Task: estimate the PBEsol + Landauer transport result for the Ni-doped Σ5 (001) twist grain boundary of bcc Mo (substitutional solute on the Mo site, 1.01 atoms nm⁻²) (remark: the same calculation in r2SCAN missed its lab check on pure metals' clean boundaries; may not be converged).
Answer: change in specific resistance relative to the clean grain boundary -0.020 fΩ m², RA 1.05 fΩ m², mean probability of electron backscattering at the interface 57.2 % and specific Landauer conductance (per unit area) 0.5443 ×10¹⁵ S/m²

Task: estimate the r²SCAN+rVV10 result for the band of the rock of CH3 bonded to C (mixed with the C-C stretch of CH3 bonded to C; the 3rd highest in wavenumber of 4 such; 4 modes per cell) at the reacting site after the step N-H* + Mo(NtBu)2(NMe2)2 → N-Mo(NtBu)2(NMe2)* + HNMe2 on β-Si3N4(0001) covered with NH2 (6.0 nm⁻²) and NH (6.0 nm⁻²) (supercell cross-section 1.5 nm²) (remark: not checked against measurements; the product may have lower forms).
Answer: integrated IR absorption intensity per cell, polarised along the surface normal 0.3 km/mol